Calculated properties

gaseous GaBr3, name: gallium tribromide by binary-encounter-Bethe (BEB) theory on G0W0 levels//ωB97X-D3(BJ) (remark: not checked against measurements) -> electron-impact ionization rate coefficient (Maxwellian electrons, kT = 2 eV) 4e-16 m³/s, electron-impact ionization rate coefficient (Maxwellian electrons, kT = 3 eV) 3.6e-15 m³/s, electron-impact ionization rate coefficient (Maxwellian electrons, kT = 5 eV) 2.4e-14 m³/s, electron-impact ionization rate coefficient (Maxwellian electrons, kT = 10 eV) 1.2e-13 m³/s
Mo (Im-3m), Al-B pair (Al on Mo's site and interstitial B), 108-site supercell, 3.51 Å apart, sharing 2 host neighbours, B beside 6 Mo by DFT (r2SCAN) -> shortest B-Mo distance 1.98 Å
first saddle point along the Si–Ge bond-breaking path for Si(OH)2F-GeH3 (SiGe cluster model) + H2O in the aqueous phase, 3 further explicit waters, in pure water, associative path; at this point: Si-O forms and 2 H transfers by B3LYP-D4/C-PCM -> Si-Ge distance (bond to the leaving group) 2.409 Å, magnitude of the imaginary frequency 495 cm-1, Si-O distance (forming bond) 1.811 Å, angle between the forming bond and the bond to the leaving group 94 degrees
amorphous InGaZnO4 surface with 6.9 OH groups per nm², band of the O-H stretch of hydrogen-bonded OH bonded to two Zn (one mode per cell) at the reacting site after the step O-HfCl3* + H2O → O-HfCl2(OH)* + HCl (earlier: HfCl4 binds at O-H and loses Cl as HCl), 1.2 nm² cell by DFT (PBEsol) (remark: one small patch, and a learned potential made the glass; other bonds also changed, which the equation doesn't show; the product may have lower forms) -> mean length of the stretching bonds 0.996 Å
1T-SnS2-monolayer-supported Au5 cluster, unreacted with the surface by DFT (PBEsol) (remark: the same calculation in r2SCAN+rVV10 missed its lab check; the flat form isn't level) -> energy of the heaped or upright form less the flat-lying form -0.41 eV
gaseous CuC10H21N2, the monomer of Cu2(C10H21N2)2 (C10H21N2 has SMILES CCC(C)N=C(C)[N-]C(C)CC), from the crystal with space group C2/c, 2 formula units per primitive cell, an ordered model of a disordered crystal by rev-vdW-DF2 -> lowest harmonic wavenumber 12 cm-1
bare bixbyite In2O3(111), surface In atom (bonded to 5 O, and to N of the adsorbate; 1.0 Å below the adsorbate-free surface's top heavy atom; one of 2 alike) beside intact adsorbed SiMe2(NMe2)2, coverage 0.56 per nm² by PBEsol ΔSCF on r2SCAN+rVV10 geometries (remark: its lab check passed, but had no case like this; its calibration, in a metal, may not carry over) -> core-level In 3d5/2 binding energy (from the vacuum level of the adsorbate-free surface, calibrated to one measured line) 449.39 eV
amorphous HfO2 on monolayer WSe2, O atom (bonded to 3 Hf at 2.08 to 2.21 Å; 3.9 Å from the defect's centre; 2.8 Å into the amorphous HfO2 from the interface) at an O vacancy (charge 0; 1.5 Å into the amorphous HfO2 from the interface) in a stack by PBEsol ΔSCF on HSE06+D3(BJ) geometries (remark: atoms' shifts narrowly missed their lab check; one small model of the interface) -> core-level O 1s binding-energy shift (relative to the mean line inside the amorphous HfO2 without the defect) -0.59 eV, initial-state part of the O 1s shift (relative to the mean line inside the amorphous HfO2 without the defect) -0.41 eV, final-state (screening) part of the O 1s shift (relative to the mean line inside the amorphous HfO2 without the defect) -0.18 eV
amorphous In-Zn oxide (In:Zn = 2:1), O atom (bonded to 2 In and 2 Zn at 1.91 to 2.26 Å), defect-free, quenched sample 3 by LAK on r2SCAN geometries (remark: such values missed their lab check; a learned potential made the glass) -> quadrupole coupling C_Q of ¹⁷O 1.94 MHz
a-HfO2/1L-WS2 heterostructure, interstitial H (charge +1; 0.5 Å into the amorphous HfO2 from the interface; nearest its centre are H at 0.0 Å, O at 1.0 Å and O at 2.3 Å) in a stack by PBEsol on HSE06+D3(BJ) geometries (remark: atoms' shifts narrowly missed their lab check; one small model of the interface) -> initial-state O 1s binding-energy shift caused by the defect (one atom 1.0 Å from the defect's centre) 1.41 eV, initial-state O 1s binding-energy shift caused by the defect (one atom 2.3 Å from the defect's centre) 0.35 eV, initial-state S 2p binding-energy shift caused by the defect (one atom 2.4 Å from the defect's centre) 0.20 eV, initial-state Hf 4f binding-energy shift caused by the defect (one atom 2.8 Å from the defect's centre) -0.02 eV, initial-state Hf 4f binding-energy shift caused by the defect (one atom 2.9 Å from the defect's centre) 0.58 eV, initial-state S 2p binding-energy shift caused by the defect (one atom 2.9 Å from the defect's centre) 0.06 eV
3C-SiC (F-43m), Mn on Si's site, 3C polytype, charge +1, spin 1, about Td symmetry, nucleus: C with 3 Si at 1.91 Å and 1 Mn at 1.92 Å, 1.92 Å from the atom with the most spin, mean of 4 alike by hybrid DFT (HSE06) (remark: may be spin-contaminated) -> isotropic ¹³C hyperfine coupling a -29.7 MHz, axial ¹³C hyperfine coupling b (A∥ = a + 2b) -5.85 MHz, net spin on the atom (in its Voronoi cell) -0.171 electrons, net s spin on the atom (in its PAW sphere) -0.012 electrons, net p spin on the atom (in its PAW sphere) -0.110 electrons
Si (silicon) (Fd-3m, No. 227), Ta substituting for Si at the 90° Shockley partial, Burgers vector 1/6⟨112⟩, line along ⟨110⟩, glide plane (111), core structure: glide set, with the single-period reconstruction, one defect per 15.4 Å of line by DFT (r2SCAN) (remark: not checked against measurements) -> transition level above the bulk valence band (0/-1, at the core) 0.41 eV, transition level above the bulk valence band (+1/0, in the bulk) 0.15 eV, transition level above the bulk valence band (0/-1, in the bulk) 0.51 eV
SiH3I adsorbed on Si-terminated Mo5Si3(110) by optB88-vdW//rev-vdW-DF2 (remark: the same calculation in rev-vdW-DF2 missed its lab check on binding energies; some starts fell apart, so it may be short-lived) -> harmonic free energy of adsorption at 10 Pa (200 °C) -0.06 eV, harmonic free energy of adsorption at 10 Pa (300 °C) 0.20 eV, harmonic free energy of adsorption at 10 Pa (400 °C) 0.45 eV
silicon-rich hydrogenated amorphous silicon nitride (SiN:H) with 13% H (modelled as Si52N56H16), reaction Si-H + NH3 → Si-NH2 + H2 of one molecule with one Si-H bond, at one 1.49 Å bond picked for a low product, with the attacked Si bonded to 1 H, 2 N and 1 Si, and the leaving H to 1 Si by r2SCAN+rVV10 (remark: barely checked against measurements; the glass is a bond-switching model; probably about 0.2 eV too low, to judge by coupled cluster on molecules) -> transition-state energy (relative to the free gas and the empty glass) 0.71 eV, activation barrier (from the molecule's lowest state beside the bond) 1.19 eV
surface reaction NiCl2_ads + Al_ads → AlCl_ads + NiCl_ads on Al-terminated Ni2Al3(10-11) by optB88-vdW//rev-vdW-DF2 (remark: this method puts whole depositions too far uphill) -> reaction energy (each species adsorbed separately) 0.07 eV
amorphous GaZnO_x (Ga/Zn = 2/1), O atom (neighbours Ga at 1.84 Å (which has 4 O), Ga at 1.90 Å (4 O), Ga at 1.93 Å (4 O); 2.56 Å from the defect) at an O vacancy holding one H (charge +1; as H on metal; the missing O was bonded to 2 Ga and 1 Zn; nearest metals Ga at 1.9 Å, Zn at 2.0 Å, Ga at 2.5 Å, Ga at 2.5 Å and Zn at 3.5 Å) by DFT (r2SCAN) (remark: not checked against measurements; a learned potential made the glass; includes a lasting rearrangement of the glass; without the cell's charged background, about 0.2 eV higher per unit of positive charge; with the core hole its sign may differ) -> initial-state O 1s binding-energy shift (relative to its element's mean in the defect-free film) 0.98 eV, initial-state O 1s binding-energy shift (relative to the same atom without the defect) 0.94 eV
the gas-phase dissociative ionization e⁻ + SeH(OSiMe3) → SeH⁺ + OSiMe3 + 2 e⁻ by B2GP-PLYP-D3(BJ)//ωB97X-D3(BJ) (remark: not checked against measurements) -> thermochemical threshold energy at 0 K 12.43 eV
O on N's site with added H near the interface of Si3N4 on the polar faces of Al0.25Ga0.75N, 4.1 Å into the Al0.25Ga0.75N from interface 1, the metal face, (0001), of Al0.25Ga0.75N against Si3N4 by DFT (r2SCAN) (remark: one site in one model; the passivant doesn't stay bonded at the defect; its depth differs with its charge; not checked against measurements) -> binding energy (positive if bound) relative to interstitial H 5.8 Å into the Al0.25Ga0.75N (Fermi level at the VBM of Al0.25Ga0.75N) -1.17 eV, binding energy (positive if bound) relative to interstitial H 5.8 Å into the Al0.25Ga0.75N (Fermi level at mid-gap of Al0.25Ga0.75N) -1.17 eV
V2N (divanadium nitride) (P-31m, No. 162), diffusion of interstitial F, at the highest saddle for diffusion within the (001) plane, F next to 6 V and 2 N by DFT (r2SCAN) -> shortest F-V distance 2.00 Å, shortest F-N distance 2.38 Å, distance of F from the nearest ideal V site 1.68 Å, length of F's hop 1.05 Å
amorphous indium gallium zinc oxide with an atomic ratio of In:Ga:Zn = 2:1:3, Ga atom (with a share of the trapped electrons; neighbours O at 1.83, 1.94 and 1.98 Å; nearest metal In at 2.72 Å; 3.02 Å from the defect) at an O vacancy (charge 0; the missing O was bonded to 2 In, 1 Ga and 1 Zn; nearest metals In at 2.3 Å, In at 2.4 Å, Zn at 2.5 Å, Ga at 3.0 Å and Zn at 3.2 Å) by DFT (r2SCAN) (remark: a learned potential made the glass) -> gain of s electrons in the atom's sphere (relative to the same atom without the defect) 0.11
amorphous In-Zn oxide (In:Zn = 5:1), O atom (neighbours In at 2.07 Å (which has 5 O), In at 2.10 Å (5 O), In at 2.12 Å (6 O), Zn at 2.19 Å (4 O)), defect-free, quenched sample 4, 1 eV broadening, energy scale calibrated to ZnO's measured peak by r2SCAN with half a core hole (remark: not checked against measurements; a learned potential made the glass) -> peak cross-section of the O K-edge absorption (1st of 3 peaks) 1.01 Mb, peak cross-section of the O K-edge absorption (2nd of 3 peaks) 0.69 Mb, peak cross-section of the O K-edge absorption (3rd of 3 peaks) 0.46 Mb
Si2N2O (disilicon dinitride oxide) (Cmc21, No. 36), pair made of a F-on-O substitution and N on the O site (FO–NO), in its lowest form at each charge by hybrid DFT (HSE06) (remark: not checked against measurements) -> relaxation volume (charge 0) 3.4 Å³, slope of the formation energy with tensile biaxial strain in the (001) plane (charge 0) -73 meV/%, slope of the formation energy with tensile strain under uniaxial stress along [100] (charge 0) -44 meV/%
antiparallel bilayer of GaSe-type InS on SnSe2 sliding from AbC AccA to AbC BaaB stacking, sites lettered from the bottom, anions in capitals, strained to a common lattice by DFT (LDA) (remark: not checked against measurements; the LDA lacks long-range dispersion) -> interlayer binding energy (in AbC AccA stacking) 10.44 meV/Å²
ruthenium at the coincidence-lattice interface of iridium (111) with the (0001) face of β-phase Si3N4, one solute atom per 1.60 nm², matched at 25:3 surface cells, rotated by 30°, Si3N4 strained by 3.2% and 3.2% by DFT (PBEsol) (remark: the same calculation in r2SCAN missed its lab check; an idealized interface, with no sites tried inside the Si3N4; the fracture surfaces are metastable; includes a transfer of charge that parted faces wouldn't have) -> Rice-Wang change in the work of separation per solute atom (negative if embrittling) (solute on the Si3N4 fracture surface) 2.25 eV